Calculated properties

When a Si atom (bonded to 2 O at 1.62 to 1.85 Å and 2 Si at 2.34 to 2.38 Å; 4.3 Å from the defect's centre; 0.8 Å into the Si from the interface) at a Si vacancy (charge +1; spin moment 1 μB; 0.6 Å into the Si from the interface) in a stack of model structure 3 for the SiO2-on-Si(001) system is calculated with HSE06 ΔSCF (remark: atoms' shifts narrowly missed their lab check; one small model of the interface; the mean of any spin-split line; includes a wider rearrangement of the stack; atoms move off their sites; not converged with the cell's size; the frozen core made Si's shifts 12% too large in test molecules), the Si 2p BE shift (zero at the mean line inside defect-free Si) is 2.74 eV.